Fe6Ga2Al in C2/m by PBEsol => mean current spin polarization ⟨P⟩ (e-ph scattering only) 77 %, maximum spin polarization of the phonon-limited current over all directions 87 %, absolute value of the average spin polarisation of the phonon-limited current 77 %, lowest principal resistivity ρ_min at 300 K (phonon scattering only) 10.88 μΩ cm
Sc3MoN4 in P2/c by HSE06 (remark: without spin-orbit coupling) => minimum vertical separation between the two lowest conduction bands near the CBM (HSE06, up to 5 eV) 0.19 eV
RbCd4P3 in P4/mmm by r²SCAN+rVV10 => r2SCAN phonon thermal conductivity in the a direction at 300 K from Boltzmann transport theory 1.59 W/(m K), κ_lat,b (300 K, BTE, r2SCAN) 1.59 W/(m K), phonon thermal conductivity along the c axis at 300 K from r2SCAN Boltzmann transport calculations 0.52 W/(m K), phonon mean free path at 50% cumulative lattice thermal conductivity at 300 K (BTE, r2SCAN) 8.8 nm, Tr(κL)/3 of the isotopically pure material at 300 K (BTE, r2SCAN functional) 1.24 W/(m K), τ_4ph⁻¹/τ_tot⁻¹ for heat-carrying modes (r2SCAN-BTE, T = 300 K) 19.1 %
ordered Mg0.5Zn0.5O in P3m1 by HSE06, of the electrons alone, at long wavelengths => double refraction 0.001, refraction index 1.787
samarium pyrogermanate(110) surface in C2/m by r²SCAN => γ_surf 0.97 J/m2
Ag2HgGeTeSe3 in Cm by r²SCAN+rVV10 => enthalpy of formation -0.18 eV per atom
Er4GaTe3 in Cmmm by r²SCAN+rVV10 => atomic volume 27.5 Å3/atom
MnCo3Ge2 in P-3m1 by r²SCAN, by a search for non-collinear orders => total magnetic moment allowing for noncollinear order 6.09 μB per formula unit
Zr10C9 in C2/c by r²SCAN, for the best-conducting or the mean polarisation (remark: above a zero of ε1 at 0.93 eV that is too damped to count) => first plasmon energy Ep (best-conducting or mean polarisation) 16.52 eV
silver hexachlororhenate in R-3 by HSE06 with spin-orbit coupling where it matters, at 300 K (remark: without spin-orbit coupling) => electron density-of-states effective mass (HSE06) 3.62 m_0
aluminum monoxycarbide in R-3m by AMSET without the carriers' screening of phonons (r²SCAN's bands fitted to HSE06's, with spin-orbit coupling) => electron mobility at 600 K (AMSET) 63 cm²/Vs, peak n-type thermoelectric power factor S²σ at 600 K from AMSET 2.9 μW/(cm K²), Seebeck coefficient calculated with AMSET at 600 K and an electron concentration of 10¹⁹ cm⁻³ -199 μV/K, maximum figure of merit zT under electron doping at 600 K using an assumed lattice thermal conductivity 0.16, AMSET electron mobility along the second-best axis at 600 K 51 cm²/Vs, 1/τ_POP (electrons, pure crystal, 600 K) 83.8 per ps
Na4NiO4 in P-1 by a learned potential, quasi-harmonic to first order, on a structure that the potential relaxed and DFT didn't => average linear thermal expansion coefficient at 300 K (machine-learning potential) 20.7 ×10⁻⁶ K⁻¹, MLIP-predicted mode-averaged Gruneisen parameter at T = 300 K 1.26, thermal pressure coefficient αK_T at 300 K (MLIP) 3.35 MPa/K